Computed values

hybrid DFT (HSE06) run on Au4Ag3In2, (001)-oriented slab, ca. 8 Å thick, in the ordered crystal's own setting, outermost Ag sites occupied by Ni finished: calculated bandgap = 0.00 eV
HSEsol run on Fe2Mo (#194) finished: calculated bandgap = 0.00 eV
hybrid DFT (HSE06) run on (100) Ti3GaN surface (#127), film thickness 11.3 Å finished: calculated bandgap = 0.00 eV
hybrid DFT (HSE06) run on (10-10) RhPd2In6 surface (#164), film thickness 7.8 Å finished: calculated bandgap = 0.00 eV
DFT (r2SCAN) run on Ta5Nb2Ni6, (10-11)-oriented slab, ca. 8 Å thick, in the ordered crystal's own setting, outermost Nb sites occupied by Mo finished: calculated bandgap = 0.00 eV
DFT (r2SCAN) run on (100) SrAu2Ag2 surface (#139), film thickness 4.1 Å finished: calculated bandgap = 0.00 eV
DFT (PBEsol) run on TaPd6Cu5, (010)-oriented slab, ~12 Å slab cut parallel to the {110} planes of the tetragonal parent structure finished: calculated bandgap = 0.00 eV
SCAN run on KHfCl3 (#194) finished: calculated bandgap = 0.00 eV